First-principles data

formula	method	remark	valence band offset Ev(film) − Ev(substrate) [eV]	conduction band offset Ec(film) − Ec(substrate) [eV]
BAs(110)/Ag2SO4(111) heterointerface, fit 2	r2SCAN+rVV10 with HSE06 band edges	-	1.78	0.375
WSe2(0001)/Sr3V2O8(0001) heterointerface	r2SCAN+rVV10 with HSE06 band edges	-	0.805	-3.01
SrAl4O7(110)/Ba2NF(01-12) heterointerface	r2SCAN+rVV10 with HSE06 band edges	-	-3.46	0.296
I-42d MgGeAs2(110) on Fm-3m Tl2PtCl6(100)	r2SCAN+rVV10 with HSE06 band edges	-	2.05	0.998
RbHoO2(0001)/t-ZrO2(001) heterointerface	r2SCAN+rVV10 with HSE06 band edges	4f levels left out	4.55	3.92
CaF2(111)/BaO(100) heterointerface	r2SCAN+rVV10 with HSE06 band edges	-	-5.51	0.758
SrTa2O6(001)/CuGaSe2(110) heterointerface	r2SCAN+rVV10 with HSE06 band edges	-	-2.84	0.598
AgScO2(01-12)/SnO2(110) heterointerface	r2SCAN+rVV10 with HSE06 band edges	-	0.958	1.63
BaS(100)/RbPrSe2(10-14) heterointerface	r2SCAN+rVV10 with HSE06 band edges	4f levels left out	-0.683	-0.133
BaAu2O4(112)/Ag2SiO3(001) heterointerface	r2SCAN+rVV10 with HSE06 band edges	-	-0.247	0.739
P42/nmc ZrO2(001) on I4/mmm Ba4Sb2O(001)	r2SCAN+rVV10 with HSE06 band edges	-	-3.74	0.995
RuP2(010)/ScAl3N4(010) [wurtzite (11-20)] heterointerface	r2SCAN+rVV10 with HSE06 band edges	-	1.90	-2.09
Sr3P4(010)/BaAu2P4(111) heterointerface	r2SCAN+rVV10 with HSE06 band edges	-	-0.367	0.367
Bi2In4S9(100)/Ge(100) heterointerface, fit 2	r2SCAN+rVV10 with HSE06 band edges	-	-2.55	-0.917
CaCO3(10-11)/GaPO4(10-10) heterointerface, fit 3	r2SCAN+rVV10 with HSE06 band edges	-	3.34	3.76
BeO(10-10)/TlBiS2(10-14) heterointerface	r2SCAN+rVV10 with HSE06 band edges	-	-3.58	5.62
Sr2Ge(100)/ScBO3(10-11) heterointerface	r2SCAN+rVV10 with HSE06 band edges	-	4.82	-0.712
rhombohedral GeTe(11-20)/Rb2HgO2(001) heterointerface	r2SCAN+rVV10 with HSE06 band edges	-	0.285	-2.40
P21/m PbTi3O7(001) on P21/c LaTaO4(011), fit 2	r2SCAN+rVV10 with HSE06 band edges	-	1.14	-0.575
MgO(100)/ZnAl2O4(100) heterointerface	r2SCAN+rVV10 with HSE06 band edges	-	2.44	3.09
GeSe(100)/HgCdTe2(100) [zincblende (110)] heterointerface	r2SCAN+rVV10 with HSE06 band edges	-	0.278	1.18
CaTiO3(010)/ZnSnP2(100) heterointerface	r2SCAN+rVV10 with HSE06 band edges	-	-2.44	-0.228
P-1 CaGe2O5(10-1) on C2/m Y2Si2O7(110)	r2SCAN+rVV10 with HSE06 band edges	-	1.35	-0.598
Na2Se(110)/Na2O(110) heterointerface	r2SCAN+rVV10 with HSE06 band edges	-	-0.168	-0.812